[r2SCAN] orthorhombic ordered Cs0.75Rb0.25Pb in Pmn21, No. 31: volume = 50 Å³ per atom
[PBE] Mg2NiSn in F-43m: volume = 18 Å³ per atom